Task: estimate the PBEsol result for tetragonal IrCuZnGa (I-4m2).
Answer: elastic stiffness c13 170.7 GPa, elastic stiffness c33 238.2 GPa, elastic stiffness c44 71.22 GPa, isotropic Poisson ratio (VRH) 0.358, longitudinal sound velocity vl (polycrystalline) 4.653 km s⁻¹ and transverse sound velocity vt of the polycrystalline aggregate 2.188 km s⁻¹

Q: What does optB88-vdW give for tetragonal SrPdAl3(100) surface (I4mm) (6.5 Å film) (remark: doubtful: it includes the strain energy of another functional's geometry)?
A: The surface formation energy is 1.08 J/m2.

Task: estimate the HSE06 result for tetragonal ordered Zn0.2Cd0.8Se0.8S0.2 (I-4).
Answer: calculated bandgap 1.76 eV

Q: What does PBEsol give for trirutile LiNbWO6(100) surface (7.0 Å film)?
A: The surface formation energy is 0.88 J/m2.

Task: estimate the r2SCAN result for a platinum-for-silicon substitution in Zn2SiO4-II (1 in 4).
Answer: net spin magnetization integrated over the cell 2 μB and highest spin magnetic moment among all atomic sites 0.952 μB

Q: What does SevenNet-0+D3(BJ) (machine-learned potential) give for orthorhombic ordered Mg0.5Cd0.5O(100) surface (Pmmn) (9.4 Å film)?
A: The surface formation energy is 1.84 J/m2.

Task: estimate the vdW-DF-C09 result for a (010) surface slab of IrNiO4 (about 12 Å thick ({110} on the underlying tetragonal axes), with S for the outermost O).
Answer: magnetic moment per atom 0.09 μB/atom

Q: What does PBEsol give for rhombohedral SrNiGe2(11-20) surface (R-3m) (4.0 Å film)?
A: The vacuum work function is 3.54 eV.

Q: What does HSE06 give for SnGe3Si3 (Cm)?
A: The calculated largest energy gap near the Fermi level is 0.344 eV and the calculated energy gap between occupied and unoccupied states is 0.344 eV.

Task: estimate the r2SCAN result for orthorhombic CuAg4 (Immm).
Answer: DOS near EF (about ±0.4 eV) 0.262 states/eV per atom

Q: What does LDA give for a sheet of TeAsI (P21/m) (2 layers)?
A: The ionization potential (IP) is 5.46 eV.

Q: What does r2SCAN give for VMoNi14 (Imm2)?
A: The average distance from Mo to its 12 nearest neighbors is 2.499 Å.

Task: estimate the r²SCAN+rVV10 result for a nickel-for-indium substitution in A15 Nb3In (1 in 8).
Answer: DOS near EF (about ±0.4 eV) 1.200 states/eV per atom

Q: What does r2SCAN give for TiRh2Co (C2/m) (remark: doubtful)?
A: The volume per atom is 13.5 Å³/atom.

Q: What does PET-MAD-S 1.6+D3(BJ) (machine-learned potential) give for trigonal RbScGeBr6(11-20) surface (P312) (3.5 Å film)?
A: The surface formation energy is 0.22 J/m2.

Task: estimate the LDA result for a neutral gallium-on-arsenic antisite (site 4 of 4) in monoclinic ordered In0.6Ga0.4P0.2As0.8 (Cm) (30-atom cell, from the pure elements) (remark: doubtful: it includes the strain energy of another functional's geometry).
Answer: formation energy E_f 1.72 eV